With GGA-PBE, we obtain for LiPd2Sn (space group Fm-3m, cubic) a ΔE_f of -0.65 eV per atom.
With r2SCAN+rVV10, we obtain for Y4Th3Te12 (space group Cm, monoclinic) a net spin moment of 0.00 μB/atom.
In the lab, Fe2P (P-62m) shows a saturation moment per atom of 0.98 μB (hexagonal). Calculations on hexagonal Fe2P with r²SCAN yield a net spin moment of 1.04 μB/atom.
With r2SCAN+U, we obtain for BiCoF8 (space group Cmmm, orthorhombic) a ΔE_f of -2.00 eV per atom.